When an O atom (in C5O5W; bonded to C; O-C 1.14 Å; one of 2 alike) of the adsorbed product of the step W(CO)6 → W(CO)5* + CO on hydroxylated monoclinic HfO2(-111), with 2.3 terminal OH and 2.3 bridging OH per nm² (coverage 0.76 per nm²) is calculated with HSE06 ΔSCF on r2SCAN+rVV10 geometries (remark: its lab check passed, but had no case like this; the product may have lower forms), the BE(O 1s) relative to E_vac of the surface prior to adsorption (single-line experimental calibration) is 538.58 eV and the oxygen 1s core-electron binding energy shift (ΔCEBE) from the same level in the substrate is 3.39 eV.
We ran PBEsol ΔSCF on r2SCAN+rVV10 geometries on an O atom (bonded to C, and to Al of the surface) of intact adsorbed acetylacetone (enol) on hydroxylated α-Al2O3(0001), with 5.1 terminal OH and 5.1 bridging OH per nm² (coverage 0.73 per nm²) (remark: a bond of the surface opens) and found that its BE(O 1s) relative to E_vac of the surface prior to adsorption (single-line experimental calibration) is 538.43 eV and its oxygen 1s core-electron binding energy shift (ΔCEBE) from the same level in the substrate is 1.92 eV.
When a surface O atom (bonded to 2 Zn, and to Cl of the adsorbate; level with the adsorbate-free surface's top heavy atom) beside reacted ClF3 (split into ClF2 (on O and Zn) and F (on Zn)) on adsorbate-free wurtzite-type ZnO(10-10) (surface coverage 0.75 nm⁻²) is calculated with HSE06 ΔSCF on r2SCAN+rVV10 geometries (remark: its lab check passed, but had no case like this; other products may be lower; less sure, as electrons probably drifted into a level that the hole pulls down), the BE(O 1s) relative to E_vac of the surface prior to adsorption (single-line experimental calibration) is 538.76 eV and the oxygen 1s core-electron binding energy shift (ΔCEBE) from the same level in the substrate is 3.39 eV.
We ran HSE06 ΔSCF on r2SCAN+rVV10 geometries on a surface O atom (bonded to Si, and to B of the adsorbate; 0.5 Å below the adsorbate-free surface's top heavy atom; one of 2 alike) beside the adsorbed product of the step O-H* + O-B(OH)2* → (O)2B(OH)* + H2O (earlier: BCl3 binds at O-H and loses Cl as HCl, then H2O replaces the grafted group's Cl with OH, releasing HCl (twice)) on OH-terminated amorphous SiO2 (4.1 OH nm⁻²) (surface coverage 0.69 nm⁻²) (remark: its lab check passed, but had no case like this; one small patch, and a learned potential made the glass; the surface is metastable, as it has a lower form; the product may have lower forms) and found that its BE(O 1s) relative to E_vac of the surface prior to adsorption (single-line experimental calibration) is 538.58 eV and its oxygen 1s core-electron binding energy shift (ΔCEBE) from the same level in the substrate is 0.41 eV.